Computed values

Q: What does r2SCAN+D4 give for Bi$_{3}$TeS$_{2}$ [P$\bar{3}$m1, no. 164]?
A: The density is 7.52 g/cm³, the energy above competing phases is 25 meV/atom and the states at Fermi level is 0.07 per eV per atom.

Task: estimate the r2SCAN result for NdBO$_{3}$ [Pnma, no. 62].
Answer: density 5.74 g/cm³ and energy above competing phases -82 meV/atom

Q: What does r2SCAN+rVV10 give for CsSmSiS4 [P212121]?
A: The density is 3.87 g/cm³ and the energy above competing phases is -53 meV/atom.
In experiments on CsSmSiS4 (orthorhombic), the density is 3.814 g/cm³ (single crystal, X-ray density).

Q: What does r2SCAN give for bridgmanite (MgSiO3) [Pnma]?
A: The density is 4.10 g/cm³, the energy above competing phases is 201 meV/atom and the cohesive energy is 5.85 eV/atom.
Experimentally, it has a density of 4.1 g/cm³ (perovskite, 298 K, magnesium end-member).

Q: What does r2SCAN give for Bi$_{12}$CoIn$_{3}$O$_{28}$ [C2, no. 5]?
A: The density is 8.85 g/cm³, the energy above competing phases is 54 meV/atom and the cohesive energy is 3.94 eV/atom.

Q: What does r2SCAN give for orthorhombic BeSiN$_{2}$?
A: The density is 3.24 g/cm³, the energy above competing phases is -145 meV/atom and the cohesive energy is 5.90 eV/atom.
When it is measured, the density is 3.24 g/cm³ (298 K, X-ray).

Q: What does r2SCAN give for Os$_{2}$Ge [Pnma, no. 62]?
A: The density is 17.79 g/cm³, the energy above competing phases is 357 meV/atom, the cohesive energy is 6.38 eV/atom and the states at Fermi level is 0.58 per eV per atom.

Task: estimate the r2SCAN result for ZrNi$_{3}$Ge$_{2}$ [C2/m, no. 12].
Answer: density 8.25 g/cm³, energy above competing phases 16 meV/atom, cohesive energy 5.11 eV/atom and states at Fermi level 0.51 per eV per atom

Task: estimate the r2SCAN result for La$_{2}$Pd$_{5}$Ge$_{2}$ [P4/mmm, no. 123].
Answer: density 9.21 g/cm³, energy above competing phases 27 meV/atom, cohesive energy 4.86 eV/atom and states at Fermi level 0.46 per eV per atom

Q: What does r2SCAN give for HoZnIn [P6$_{3}$/mmc, no. 194]?
A: The density is 8.64 g/cm³, the energy above competing phases is -13 meV/atom and the states at Fermi level is 0.58 per eV per atom.

Q: What does r2SCAN give for WNi2 [Immm]?
A: The density is 13.77 g/cm³, the energy above competing phases is 24 meV/atom, the cohesive energy is 5.79 eV/atom and the states at Fermi level is 0.58 per eV per atom.

Task: estimate the r2SCAN result for Ta$_{3}$SiN$_{4}$ [Pm$\bar{3}$m, no. 221].
Answer: density 12.29 g/cm³, energy above competing phases 782 meV/atom, cohesive energy 6.49 eV/atom and states at Fermi level 0.37 per eV per atom

Task: estimate the r2SCAN result for chalcopyrite BeSnAs2 [I-42d].
Answer: density 5.18 g/cm³, energy above competing phases -73 meV/atom and cohesive energy 3.45 eV/atom

Task: estimate the r2SCAN result for NiCu$_{4}$Al$_{5}$ [C2/m, no. 12].
Answer: density 5.54 g/cm³, energy above competing phases 31 meV/atom, cohesive energy 4.13 eV/atom and states at Fermi level 0.23 per eV per atom

Q: What does r2SCAN+rVV10 give for Cs$_{2}$SnP$_{2}$ [Ibam, no. 72]?
A: The density is 4.05 g/cm³, the energy above competing phases is 9 meV/atom and the cohesive energy is 2.95 eV/atom.

Q: What does r2SCAN give for ScPd$_{6}$Bi [Fm$\bar{3}$m, no. 225]?
A: The density is 11.29 g/cm³, the cohesive energy is 4.38 eV/atom and the states at Fermi level is 0.30 per eV per atom.

Q: What does r2SCAN+rVV10 give for scheelite-type YVO$_{4}$?
A: The density is 4.83 g/cm³ and the cohesive energy is 6.77 eV/atom.
When YVO4 (I41/amd) is measured, the density is 4.22 g/cm³ (298 K).

Q: What does r2SCAN give for Ca16CuSi7O32 [P1]?
A: The density is 3.39 g/cm³, the energy above competing phases is 44 meV/atom and the cohesive energy is 6.01 eV/atom.

Q: What does r2SCAN give for Ta$_{5}$C$_{4}$ [I4/m, no. 87] (NM calculation)?
A: The density is 14.53 g/cm³, the cohesive energy is 8.46 eV/atom and the states at Fermi level is 0.313 per eV per atom.

Task: estimate the r2SCAN result for La$_{7}$MgInAl$_{7}$O$_{24}$ [P1, no. 1].
Answer: density 6.22 g/cm³, energy above competing phases 92 meV/atom, cohesive energy 6.46 eV/atom and states at Fermi level 0.29 per eV per atom

Task: estimate the r2SCAN result for Mg$_{2}$ZnP$_{2}$ [P3m1, no. 156].
Answer: density 3.21 g/cm³, energy above competing phases 14 meV/atom and cohesive energy 2.98 eV/atom

Task: estimate the OFR2 result for Hf$_{5}$Ge$_{4}$ [Pnma, no. 62].
Answer: density 11.93 g/cm³ and states at Fermi level 0.37 per eV per atom

Q: What does r2SCAN+U give for La$_{3}$VO$_{6}$ [Cmc2$_{1}$, no. 36]?
A: The density is 5.85 g/cm³ and the energy above competing phases is 64 meV/atom.

Task: estimate the r2SCAN+rVV10 result for In17ZrSe27 [P1].
Answer: density 5.93 g/cm³, energy above competing phases 21 meV/atom, cohesive energy 3.47 eV/atom and states at Fermi level 0.12 per eV per atom